Computed values

| Crystal | Space group | Functional | Remark | Result | measured |
|---|---|---|---|---|---|
| wollastonite (CaSiO3) | P-1 | HSE06 | - | high-frequency dielectric constant 2.62; refraction index 1.62; linear birefringence 0.015; normal-incidence reflectance below the band gap 0.056; electronic polarizability α<sub>e</sub> 5.54 Å³ per formula unit | refractive index 1.61 (β, wollastonite), size of the birefringence 0.014 (wollastonite, triclinic, at 589 nm, natural mineral) |
| AgCd2GaO4 | I-42m | r²SCAN + spin-orbit coupling | The undoped crystal's own electrons and holes change the coefficient by 10 μV/K or more up to 10²⁰ per cm³ at 300 K, up to 10²¹ at 600 K and up to 10²¹ at 900 K, and the second set's often at heavier doping and lower temperature too. Those values, of which some even have their sign reversed, hang on the overlap, and on giving electrons and holes the same relaxation time. r2SCAN can close a real gap. HSE06 gives these bands a gap of 1.07 eV | undoped thermopower at room temperature with ∇T along a -34 μV K⁻¹; undoped thermopower at 600 K with ∇T along a -43 μV K⁻¹; undoped thermopower at 900 K with ∇T along a -53 μV K⁻¹; intrinsic Seebeck coefficient along the c axis at room temperature -74 μV K⁻¹; intrinsic Seebeck coefficient along the c axis at 600 K -82 μV K⁻¹; intrinsic Seebeck coefficient along the c axis at 900 K -89 μV K⁻¹ | - |